We ran r2SCAN-D4/SMD//B3LYP-D4 on the aqueous cleavage of the Si-Si bond of SiH-Si across the dimer of a nine-atom cage cut from Si(100) and capped with H (a cluster model of silicon) by F⁻ (explicit solvation by 3 further H2O, 1 mol dm⁻³ etchant, by an associative mechanism) (remark: this method missed its lab check; no saddle was found, so a constrained structure stands in for it) and found that its G_rel of the second TS (Si–Si bond rupture, 25 °C, zero at the isolated reactants) is 67.1 kJ mol⁻¹ and its G(TS3, Si-O forming) − G(separated reactants) at 25 °C is 79.6 kJ mol⁻¹.
We ran ωB97X-D3(BJ) on gaseous Rh(O2CH)2 (name: bis(formato)rhodium) and found that its rhodium–oxygen distance (centre to ligand) is 2.078 Å, its smallest O–Rh–O bond angle is 63 degrees and its largest O–Rh–O bond angle is 180 degrees.
We ran LDA on a 5-layer stack of BN in Ab Ca Bc Cb Ba stacking (sites lettered from the bottom, anions in capitals) (remark: not checked against measurements) and found that its valence band edge Ev relative to the vacuum above the top surface is -6.000 eV and its conduction band minimum relative to the top vacuum level is -1.942 eV.
We ran rev-vdW-DF2//r2SCAN+rVV10 on diethylzinc adsorbed on a full inhibitor layer of aniline (bound by aniline → C6H6N* + ½ H2; 2.6 per nm²), less one molecule per cell, on clean (110) facet of Mo (surface cell area 1.54 nm²) (remark: not checked against measurements) and found that its molecular E_ads, negative for exothermic adsorption is -1.55 eV.
We ran ωB97M-V/SMD//B3LYP-D4 on the solution-phase reaction CH3COOH + Si(CH3)(OSiH3)3 → Si(CH3)(OSiH3)2(OC(O)(CH3)) + SiH3(OH) (solvent: water) (1 mol dm⁻³ in pure water, undissociated forms, no explicit solvent) (remark: checked against only a few measurements) and found that its reaction Gibbs energy ΔrG at 25 °C is 23.1 kJ mol⁻¹ and its ΔrE (electronic) is 18.6 kJ mol⁻¹.
We ran PBEsol on r2SCAN+rVV10 geometries on a free-standing (101) film of 8 cation layers cut from polar orthorhombic (Pca21) Hf0.5Zr0.5O2 (polar axis c, Hf and Zr in alternate planes, with 1 × (F⁻ added on the positive face and O replaced by F on the negative face) per 37 Å² cell) (remark: not checked against measurements) and found that its E_surf (mean of both faces, relative to the crystal and free HF and H2O at 0 K) is 1.00 J m⁻², its energy with respect to the bulk monoclinic (P21/c) phase and isolated HF and H2O molecules at 0 K is 341.8 meV per cation, its bulk energy of the parent phase with respect to monoclinic P21/c bulk is 55.2 meV per cation, its energy change ΔE on adding charges to the faces of the bare film by uptake of HF and loss of H2O (per pair, negative when favoured) is -3.831 eV and its vacuum level of the positively polarized surface relative to the negatively polarized surface is -0.50 eV.
We ran DD-RSH-CAM on Zr on Si's site in diamond cubic Si [Fd-3m] (remark: a charge may not be stable) and found that its maximum stable charge state, q_max is 2 e.
We ran unimolecular rate theory on PBE0-D3(BJ) on gaseous Ru(C2H5)Cp(CO)2 (10 Pa partial pressure, N2 buffer gas at 100 Pa) (remark: the same calculation in ωB97M-V missed its lab check on main-group rates) and found that its common logarithm of the upper bound to the total one-step unimolecular thermal decomposition rate in s⁻¹ at 100 °C is -4.5, its common logarithm of the upper bound to the total one-step unimolecular thermal decomposition rate in s⁻¹ at 200 °C is 0.2, its common logarithm of the upper bound to the total one-step unimolecular thermal decomposition rate in s⁻¹ at 300 °C is 3.3, its common logarithm of the upper bound to the total one-step unimolecular thermal decomposition rate in s⁻¹ at 400 °C is 5.4 and its temperature at which the maximum estimate of the total one-step unimolecular dissociation rate reaches 0.01 s⁻¹ is 145 °C.
We ran r2SCAN+rVV10//rev-vdW-DF2 on SiCl3I(ads) → SiCl3(ads) + I(ads) on Si-terminated PtSi(011) (axes b < a < c) (remark: the same calculation in rev-vdW-DF2 missed its lab check) and found that its reaction barrier measured from the adsorbed reactant is 0.41 eV and its TS energy vs. gas-phase reactant is -0.13 eV.
When Mo(HF)(NH)* dissociation to Mo(NH)* + HF* on β-Mo2N(001) (Mo/N termination) is calculated with harmonic transition-state theory on RPBE//rev-vdW-DF2, the decadic logarithm of the forward rate coefficient in s⁻¹ at 200 °C is 9.8, the decadic logarithm of the forward rate coefficient in s⁻¹ at 300 °C is 10.4 and the decadic logarithm of the forward rate coefficient in s⁻¹ at 400 °C is 10.8.
When RuO4 adsorbed on clean (0001) facet of Ru (surface cell area 1.01 nm²) is calculated with r2SCAN+rVV10 (remark: a lower, reacted state exists), the d(O_ads–Ru_surf), shortest is 2.13 Å, the maximum adsorption-induced Ru–O bond stretching in the molecule is 17 % and the Bader net charge of the adsorbate is -1.90 e.
When Al3Sc (L12, Cu3Au structure type), Σ5 (210)[001] symmetric tilt GB, Mn on Al site (solute on the Al site 2.9 Å away from the interface plane, boundary area of 1.12 nm² per solute atom) is calculated with r²SCAN (remark: not checked against measurements), the ΔE_seg from a substitutional site in bulk Al3Sc (negative = attractive) is -0.27 eV.